r2SCAN gives monoclinic AgZnAlS3 [Cm] a hole effective mass (harmonic mean over directions) of 1.245 mₑ.
r2SCAN predicts that monoclinic HfSn2Se6 [C2/m] has a hole effective mass (harmonic mean over directions) of 0.435 mₑ.
HSE06 predicts that rhombohedral Pb4SnSSe4 [R3m] (remark: doubtful) has a hole effective mass (harmonic mean over directions) of 0.114 mₑ.
PBEsol gives triclinic NaScGeBr3Cl3 [P1] a hole effective mass (harmonic mean over directions) of 1.245 mₑ, an arithmetic mean of the Voigt and Reuss shear moduli of 7.98 GPa, a Hill-averaged Young's modulus of 21.05 GPa, a Voigt-Reuss-Hill Poisson ratio ν_VRH of 0.319 and a longitudinal wave speed c_L in a polycrystal of 3.029 km/s.
optPBE-vdW gives monoclinic Au2ZnSiSe2S2 [C2] a hole effective mass (harmonic mean over directions) of 0.821 mₑ.
r²SCAN+D3(BJ) predicts that tetragonal Na2YGaS4 [I-4] (remark: doubtful: it relaxed to a cell whose proportions differ from the given one's by over 8%) has a hole effective mass (harmonic mean over directions) of 2.201 mₑ.
PBEsol gives orthorhombic Ca2MgCdO4 [Cmmm] (remark: doubtful) a hole effective mass (harmonic mean over directions) of 0.907 mₑ.
optB88-vdW gives orthorhombic PbGa2S2Se2 [Cccm] a hole effective mass (harmonic mean over directions) of 0.566 mₑ.
rVV10 predicts that H5NI2 [Imm2] has a hole effective mass (harmonic mean over directions) of 1.104 mₑ, an arithmetic mean of the Voigt and Reuss shear moduli of 4.37 GPa, a Hill-averaged Young's modulus of 11.78 GPa and a Voigt-Reuss-Hill Poisson ratio ν_VRH of 0.348.
MS-PBEl predicts that cubic LiVOsSn [F-43m] has a hole effective mass (harmonic mean over directions) of 0.545 mₑ.
PBEsol predicts that orthorhombic Cs3Au2Br [Immm] has a hole effective mass (harmonic mean over directions) of 0.833 mₑ, an arithmetic mean of the Voigt and Reuss shear moduli of 4.86 GPa, a Hill-averaged Young's modulus of 12.69 GPa, a Voigt-Reuss-Hill Poisson ratio ν_VRH of 0.304 and a longitudinal wave speed c_L in a polycrystal of 1.810 km/s.
WC gives cubic LiYPtSi [F-43m] a hole effective mass (harmonic mean over directions) of 0.283 mₑ.